First-principles data

(311)-oriented monoclinic Au13Pd3 surface (C2/m, #12), slab: large by RPBE → adsorption energy of atomic hydrogen at the GGA-RPBE level 0.00 eV, RPBE-calculated adsorption energy E_ads for OOH 4.305 eV, ΔE(*H) − ΔE(*OOH) (GGA-RPBE) -4.31 eV
(0001)-oriented trigonal Rh3Ba2 surface (P-3m1, #164), slab: large by RPBE → adsorption energy of atomic hydrogen at the GGA-RPBE level -0.188 eV
(110)-oriented cubic Fe3Ti5 surface (Im-3m, #229), slab: large by RPBE → adsorption energy of atomic hydrogen at the GGA-RPBE level -0.84 eV, RPBE-calculated adsorption energy E_ads for CH3 0.04 eV, ΔE(*H) − ΔE(*CH3) (GGA-RPBE) -0.87 eV
(100)-oriented cubic NdSb surface (Fm-3m, #225) by RPBE → adsorption energy of atomic hydrogen at the GGA-RPBE level 0.79 eV
(001)-oriented orthorhombic Ni3Dy4Ge surface (Pmm2, #25) by RPBE → adsorption energy of atomic hydrogen at the GGA-RPBE level -0.49 eV
monoclinic In3BiTe3 (Cm, #8) by RPBE (remark: +0.56 eV on another face) → adsorption energy of atomic hydrogen at the GGA-RPBE level 0.17 eV
(20-1)-oriented monoclinic Ir2Mn surface (Cm, #8) by RPBE → adsorption energy of atomic hydrogen at the GGA-RPBE level -0.637 eV
Pt5InGe (P4/mmm), (112) surface by RPBE → adsorption energy of atomic hydrogen at the GGA-RPBE level -0.56 eV, adsorption energy of atomic sulfur at the GGA-RPBE level -1.425 eV, DFT-RPBE ΔΔE_ads(H − S) 0.86 eV
(102)-oriented tetragonal ZnCd3S4 surface (I-42m, #121) by RPBE → adsorption energy of atomic hydrogen at the GGA-RPBE level 1.22 eV
Zr3Cu4Si4 (Immm), (121) surface by RPBE → adsorption energy of atomic hydrogen at the GGA-RPBE level -0.323 eV, RPBE-calculated adsorption energy E_ads for CO -1.00 eV, ΔE(*H) − ΔE(*CO) (GGA-RPBE) 0.67 eV
Pd4Se (P-421c) by RPBE → adsorption energy of atomic hydrogen at the GGA-RPBE level -0.39 eV, adsorption energy of atomic sulfur at the GGA-RPBE level -1.21 eV, DFT-RPBE ΔΔE_ads(H − S) 0.82 eV
(01-11)-oriented trigonal Co2Si3 surface (P-3m1, #164) by RPBE → adsorption energy of atomic hydrogen at the GGA-RPBE level -0.266 eV, RPBE-calculated adsorption energy E_ads for CO -1.13 eV, ΔE(*H) − ΔE(*CO) (GGA-RPBE) 0.87 eV
(01-17)-oriented trigonal Ta3C2 surface (P-3m1, #164) by RPBE → adsorption energy of atomic hydrogen at the GGA-RPBE level -1.10 eV, RPBE-calculated adsorption energy E_ads for OH -1.822 eV, ΔE(*H) − ΔE(*OH) (GGA-RPBE) 0.72 eV
(001)-oriented tetragonal SnAuCu surface (I4/mmm, #139) by RPBE → adsorption energy of atomic hydrogen at the GGA-RPBE level 0.439 eV, RPBE-calculated adsorption energy E_ads for CO -0.02 eV, ΔE(*H) − ΔE(*CO) (GGA-RPBE) 0.45 eV
(11-22)-oriented hexagonal Ga3Hf5 surface (P63/mcm, #193) by RPBE → adsorption energy of atomic hydrogen at the GGA-RPBE level -1.13 eV, RPBE-calculated adsorption energy E_ads for OOH 1.996 eV, ΔE(*H) − ΔE(*OOH) (GGA-RPBE) -3.12 eV
(10-10)-oriented hexagonal Pt5Pu surface (P6/mmm, #191) by RPBE → adsorption energy of atomic hydrogen at the GGA-RPBE level -0.74 eV
(100)-oriented cubic Bi3Ba4 surface (I-43d, #220), slab: large by RPBE → adsorption energy of atomic hydrogen at the GGA-RPBE level 0.264 eV, RPBE-calculated adsorption energy E_ads for CO -0.35 eV, ΔE(*H) − ΔE(*CO) (GGA-RPBE) 0.61 eV
(112)-oriented tetragonal Cu6ZrSi2 surface (P4/mmm, #123) by RPBE → adsorption energy of atomic hydrogen at the GGA-RPBE level -0.209 eV
orthorhombic Ni4Sr3Ge4 (Immm, #71) by RPBE → adsorption energy of atomic hydrogen at the GGA-RPBE level -0.48 eV, adsorption energy of atomic oxygen at the GGA-RPBE level -0.99 eV, DFT-RPBE ΔΔE_ads(H − O) 0.51 eV
(112)-oriented tetragonal Ga5PdTm surface (P4/mmm, #123) by RPBE → adsorption energy of atomic hydrogen at the GGA-RPBE level 0.11 eV
NiAs-type PtSb (P63/mmc) by RPBE → adsorption energy of atomic hydrogen at the GGA-RPBE level -0.03 eV, ΔE(*H) − ΔE(*OH) (GGA-RPBE) -0.53 eV
(201)-oriented orthorhombic Al2Pd5Si surface (Pbam, #55) by RPBE → adsorption energy of atomic hydrogen at the GGA-RPBE level -0.27 eV, adsorption energy of atomic sulfur at the GGA-RPBE level -1.23 eV, DFT-RPBE ΔΔE_ads(H − S) 0.96 eV
(001)-oriented triclinic Ag7Cu33 surface (P1, #1) by RPBE (remark: relaxed again to a volume 8% larger than its try's) → adsorption energy of atomic hydrogen at the GGA-RPBE level -0.10 eV, RPBE-calculated adsorption energy E_ads for OH -0.15 eV, ΔE(*H) − ΔE(*OH) (GGA-RPBE) 0.05 eV
(0001)-oriented Mn5Si3-type Zr5Si3 surface by RPBE → adsorption energy of atomic hydrogen at the GGA-RPBE level -1.31 eV
(010)-oriented orthorhombic Ir6ZrTm5 surface (Cmmm, #65) by RPBE → adsorption energy of atomic hydrogen at the GGA-RPBE level -0.93 eV, adsorption energy of atomic sulfur at the GGA-RPBE level -2.21 eV, DFT-RPBE ΔΔE_ads(H − S) 1.28 eV
Mo2MnB2 (P4/mbm), (201) surface by RPBE → adsorption energy of atomic hydrogen at the GGA-RPBE level -0.67 eV, adsorption energy of atomic chlorine at the GGA-RPBE level -1.61 eV, DFT-RPBE ΔΔE_ads(H − Cl) 0.94 eV
(111)-oriented orthorhombic NiB surface (Cmcm, #63) by RPBE → adsorption energy of atomic hydrogen at the GGA-RPBE level -0.26 eV
(001)-oriented monoclinic Ti4BN2 surface (C2/m, #12), slab: large by RPBE → adsorption energy of atomic hydrogen at the GGA-RPBE level -1.221 eV
(100)-oriented A15 PdV3 surface (Pm-3n, #223) by RPBE → adsorption energy of atomic hydrogen at the GGA-RPBE level -0.78 eV, adsorption energy of atomic sulfur at the GGA-RPBE level -3.153 eV, DFT-RPBE ΔΔE_ads(H − S) 2.38 eV
LaInO (P4/nmm), (102) surface by RPBE → adsorption energy of atomic hydrogen at the GGA-RPBE level -0.21 eV
(0001)-oriented rhombohedral Sb2TeSe2 surface (R-3m, #166) by RPBE → adsorption energy of atomic hydrogen at the GGA-RPBE level 1.04 eV
(121)-oriented tetragonal Cu4Ge surface (I4/m, #87) by RPBE → adsorption energy of atomic hydrogen at the GGA-RPBE level -0.18 eV